Calculated properties

crystal; symmetry; system; method; remark; result; expt.
C6N6O3; P21; +0.75% biaxial strain in the (001) plane; r²SCAN+D3(BJ); doubtful; harmonic average of the effective mass of holes over crystal directions 6.367 m0; -
alpha-Bi2O3; P21/c; +2% uniaxial strain along [100]; r²SCAN; -; "harmonic average of the effective mass of holes over crystal directions 1.183 m0; E(ε) − E(0) 1.255 meV/atom; axial stress under uniaxial loading (tensile positive) 1.270 GPa"; -
Ga7N2P5; I-4m2, tetragonal; +2.25% uniaxial strain along [001]; PBEsol; doubtful: the gap is so narrow that the bands may be inverted; harmonic average of the effective mass of holes over crystal directions 0.127 m0; -
cadmium selenide; R-3m, rhombohedral; -; rev-vdW-DF2; -; harmonic average of the effective mass of holes over crystal directions 0.405 m0; CdSe (wurtzite, P63mc): hole mass 0.63 m_e (density-of-states, valence band v1)